r²SCAN run on BaThPt₂ (Pmmn, no. 59) finished: net magnetic moment μ = 0.00 Bohr magnetons per atom
VASP (HSE06) run on H/Si(111) at +2% strain finished: surface electron affinity = 3.86 eV